Computed values

At the MACE-MPA-0 (machine-learned potential) level, La₂Cu₄P₃ (lanthanum copper phosphide) (space group I4̄m2) (remark: without LO-TO splitting) shows an ω_max(Γ) of 334 cm⁻¹.
At the DFT-PBEsol level, PNbO4 (space group C2/c) (remark: without LO-TO splitting) shows an ω_max(Γ) of 986 cm⁻¹.
At the SevenNet-0 (machine-learned potential) level, ScCoNiGe2 (space group I-4m2) (remark: without LO-TO splitting) shows an ω_max(Γ) of 281 cm⁻¹.
At the rigid-ion Morse (force field) level, MgAl₂SnO₆ (magnesium aluminum tin oxide) (space group R3) (remark: without LO-TO splitting) shows an ω_max(Γ) of 833 cm⁻¹.
According to DFT-r2SCAN, AgCd₂AlTe₄ (silver cadmium aluminum telluride) (space group I4̄2m) (remark: without LO-TO splitting) has an ω_max(Γ) of 300 cm⁻¹.
According to PET-OMAD-S (machine-learned potential), Lu₅BiS₄ (lutetium bismuth sulfide) (space group Immm) (remark: without LO-TO splitting) has an ω_max(Γ) of 284 cm⁻¹.
According to SevenNet-l3i5 (machine-learned potential), the Pd-Ag compound Pd₈Ag (space group I4/mmm) (remark: without LO-TO splitting) has an ω_max(Γ) of 166 cm⁻¹.
At the Stillinger-Weber (force field) level, CdHg2Te3 (space group F222) (remark: doubtful: it relaxed to a cell whose proportions differ from the given one's by over 8%; without LO-TO splitting) shows an ω_max(Γ) of 132 cm⁻¹.
According to PET-OMat-S (machine-learned potential), the Zr-Fe-In compound Zr₆FeIn₅ (space group Immm) (remark: without LO-TO splitting) has an ω_max(Γ) of 196 cm⁻¹.
At the SevenNet-0 (machine-learned potential) level, the Zr-Ta compound Zr₅Ta (space group P6̄2m) (remark: without LO-TO splitting) shows an ω_max(Γ) of 140 cm⁻¹.
At the PET-MAD-S 1.6 (machine-learned potential) level, IrSbSe (space group P2₁/c) (remark: without LO-TO splitting) shows an ω_max(Γ) of 238 cm⁻¹.
According to PET-OMAD-S+D3(BJ) (machine-learned potential), C₇H₃F₂N (space group P2₁/m) (1 GPa) (remark: without LO-TO splitting) has an ω_max(Γ) of 3149 cm⁻¹.
At the DFT-PBEsol level, the W-Ru-Ag compound W₂RuAg (space group P4/mmm) (remark: without LO-TO splitting) shows an ω_max(Γ) of 225 cm⁻¹.
According to PET-OMat-S (machine-learned potential), Ti₃W₃CN₅ (space group P3m1) (remark: without LO-TO splitting) has an ω_max(Γ) of 704 cm⁻¹.
According to SevenNet-l3i5+D3(BJ) (machine-learned potential), InSnSe (indium tin selenide) (space group R3̄m) (remark: without LO-TO splitting) has an ω_max(Γ) of 211 cm⁻¹.
At the MACE-MPA-0 (machine-learned potential) level, the Al-Co compound Al₃Co (space group Immm) (remark: without LO-TO splitting) shows an ω_max(Γ) of 363 cm⁻¹.